Simulation summary

USb₂ (space group Pnma, orthorhombic); hybrid DFT (HSE06) (remark: doubtful: differences from other cells or methods may come from unequal k-meshes, smearings or other settings); spin polarization near the Fermi level: 48.81 %
V₃Fe (space group Pm-3n, cubic), at the lattice parameters of V₃Rh; SCAN; spin polarization near the Fermi level: -27.47 %; highest spin moment of any atom: 2.087 μ_B
HfPtVS₆ (space group P312, trigonal); v2-sregTM; spin polarization near the Fermi level: 90.00 %; highest spin moment of any atom: 1.119 μ_B
Nb₂VCr₂N₅ (space group R3m, rhombohedral); DFT-PBEsol; spin polarization near the Fermi level: -35.90 %; highest spin moment of any atom: 2.310 μ_B
Ba₂CoPO₆ (space group Fm-3m, cubic); DFT (r2SCAN); spin polarization near the Fermi level: -100 %; highest spin moment of any atom: 2.862 μ_B
EuCu₂Al₃ (space group P6/mmm, hexagonal); DFT-PBEsol; spin polarization near the Fermi level: 76.80 %; highest spin moment of any atom: 6.658 μ_B
Fe₇Si₂O₁₂ (space group C2/c, monoclinic); DFT-PBEsol (remark: doubtful: two programs disagree under PBEsol); spin polarization near the Fermi level: -58.08 %
Ni2MnTaO6 (space group R3); DFT (r2SCAN); spin polarization near the Fermi level: 100 %; highest spin moment of any atom: 3.532 μ_B
Ba₂DyBiO₆ (space group Fm-3m, cubic), external pressure of 6 GPa; DFT (r2SCAN); spin polarization near the Fermi level: -97.50 %; highest spin moment of any atom: 4.942 μ_B
Y3CoZn2 (space group P4/mmm), at 1 GPa; DFT-PBEsol; spin polarization near the Fermi level: -11.46 %; highest spin moment of any atom: 0.703 μ_B; spin-orbit-induced magnetic anisotropy energy (positive for an easy axis): 0.006 meV atom⁻¹; magnetocrystalline anisotropy energy per unit volume (positive values favor an easy axis): 0.049 MJ/m³; orbital moment of the most magnetic element: 0.052 μ_B
RhNi5Cu4 (space group P4/mmm); DFT-PBEsol (remark: doubtful); spin polarization near the Fermi level: -13.60 %
Ce₂Se₂BrCl (space group P-4m2, tetragonal), uniaxial ε_[001] = +2%, ε⊥ = 0; DFT-PBEsol; spin polarization near the Fermi level: 98.08 %; highest spin moment of any atom: 0.945 μ_B; strain-induced change in total energy: 3.645 meV atom⁻¹; σ (uniaxial, tension positive): 2.542 GPa